B2 TiCo in Pm-3m
functional: r2SCAN+D4
spin moment per Ti atom: 0.26 μB
spin moment per Co atom: 1.39 μB